Simulation summary

rSCAN run on HgCd₃Sb₄P₄ (R3m) (remark: doubtful: it includes the strain energy of another functional's geometry) finished: energy of formation = 0.17 eV/atom
PBEsol+D3(BJ) run on Zn₄PbSe₅ (Imm2) (remark: doubtful: it includes the strain energy of another functional's geometry) finished: energy of formation = -0.47 eV/atom
rSCAN run on Ga₄AgCuAs₂Te₄ (C222) (remark: doubtful: it includes the strain energy of another functional's geometry) finished: energy of formation = -0.35 eV/atom
SCAN run on ordered InAs₀.₇₅Sb₀.₂₅ (R3m) (remark: doubtful: it includes the strain energy of another functional's geometry) finished: energy of formation = -0.27 eV/atom
r2SCAN run on MgPt2In (I4/mmm) finished: energy of formation = -0.75 eV/atom
optB88-vdW run on Nb₃CN₂ (Amm2) (remark: doubtful: it includes the strain energy of another functional's geometry) finished: energy of formation = -0.91 eV/atom
BEEF-vdW run on HgSn₂Pb₂Se₅ (Cm) finished: energy of formation = -0.43 eV/atom
MS-B86bl run on Mo₂V (C2/m) (remark: doubtful: it includes the strain energy of another functional's geometry) finished: energy of formation = -0.13 eV/atom
HSE06 run on Sn₂NbSr₂BaO₉ (P3m1) finished: energy of formation = -2.40 eV/atom
HSE06 run on Sr₄P₂HBr (R3̄m) (remark: doubtful: it includes the strain energy of another functional's geometry) finished: energy of formation = -1.31 eV/atom
HSE06 run on cadmium metaphosphate (CdP₂O₆) (P3̄1m) (remark: doubtful: it includes the strain energy of another functional's geometry) finished: energy of formation = -1.97 eV/atom
r2SCAN run on HfTi3 (Cmcm) finished: energy of formation = 0.03 eV/atom
optPBE-vdW run on ordered Mg₀.₇₅Cd₀.₂₅S (R3̄m) finished: energy of formation = -1.38 eV/atom
HSE06 run on Pt2Mo-type Ni₂V (Immm) (remark: doubtful: it includes the strain energy of another functional's geometry) finished: energy of formation = -0.14 eV/atom
r2SCAN+SOC run on BSi₂As (I4̄2d) finished: energy of formation = -0.10 eV/atom
PET-OMat-S (machine-learned potential) run on Ga₂Rh₄Ba₂AsP (Amm2) finished: energy of formation = -0.80 eV/atom
PET-OMAD-S (machine-learned potential) run on GaCuTeSe (Cc) finished: energy of formation = -0.33 eV/atom
PBEsol run on PbLiP (P4/nmm) finished: energy of formation = -0.29 eV/atom
r2SCAN run on GaTl₃Sr₂P₄ (Cm) finished: energy of formation = -0.55 eV/atom
SevenNet-0+D3(BJ) (machine-learned potential) run on Ba₂CN₂Br₂ (C2/m) finished: energy of formation = -1.65 eV/atom
PBEsol run on Cd2HgMgTe4 (Pmm2) finished: energy of formation = -0.43 eV/atom
r2SCAN+D4 run on In₂AlAs₂Bi (Imm2) (remark: doubtful: it includes the strain energy of another functional's geometry) finished: energy of formation = -0.25 eV/atom
mBEEF run on Ca₂NaSbO (P4/mmm) finished: energy of formation = -1.77 eV/atom
PET-OMAD-S (machine-learned potential) run on WNb₂B₆ (R3̄m) finished: energy of formation = -0.57 eV/atom